When Rh diffusing by the vacancy mechanism in NbN [P-6m2] (Nb-site species + V_Nb pair, chemical-potential range cut off by elemental precipitation or spontaneous vacancies, stability against other compounds not imposed) is calculated with RPBE on r²SCAN geometries (remark: the same calculation in r2SCAN missed its lab check; diffusion in real samples may be far faster), the Ea for diffusion, equilibrium cv, Nb-rich is 5.00 eV and the Ea for diffusion, equilibrium cv, N-rich is 3.09 eV.
When Pd diffusing by the vacancy mechanism in Al3Ni2 [P-3m1] (Ni-site species + V_Ni pair, chemical-potential range cut off by elemental precipitation or spontaneous vacancies, stability against other compounds not imposed) is calculated with optB86b-vdW on r²SCAN geometries (remark: the same calculation in r2SCAN missed its lab check; the whole cell distorts, so it may depend on the cell's size; diffusion in real samples may be far faster), the Ea for diffusion, equilibrium cv, Ni-rich is 4.33 eV and the Ea for diffusion, equilibrium cv, Al-rich is 2.78 eV.
We ran PBEsol on r²SCAN geometries on Nb diffusing by the vacancy mechanism in Al3Ti [I4/mmm] (Nb_Al + V_Al start, lowest-energy pair with Nb on the Ti site, rich limits from the elemental phases or spontaneous vacancy formation, competing phases ignored) (remark: the same calculation in r2SCAN missed its lab check; diffusion in real samples may be far faster) and found that its Ea for diffusion, equilibrium cv, Ti-rich is 3.00 eV and its Ea for diffusion, equilibrium cv, Al-rich is 3.54 eV.
When Au diffusing by the vacancy mechanism in MoN [Pnma] (on the Mo site, paired with a V_Mo, axes b < c < a, rich limits from the pure elements or spontaneous vacancy formation, competing phases ignored) is calculated with RPBE on r²SCAN geometries (remark: the same calculation in r2SCAN missed its lab check; the perfect host can distort, which makes this less sure; a structure wasn't relaxed in its final electronic state; diffusion in real samples may be far faster), the Ea for diffusion, equilibrium cv, Mo-rich is 2.60 eV and the Ea for diffusion, equilibrium cv, N-rich is 2.16 eV.